an O vacancy holding two H in amorphous InGaZnO4, mean over sites by hybrid DFT (HSE06) (remark: a learned potential made the glass; not checked against measurements; a larger cell would probably lower r2SCAN's barrier at some sites) -> lowest single-hop barrier (charge 0, from two H on metals to H2) 1.31 eV